DFT results

With r2SCAN, we obtain for Pd2CuGa (#123) (-1.6% biaxial strain in the (001) plane) a strain normal to the (001) plane of 2.240 %.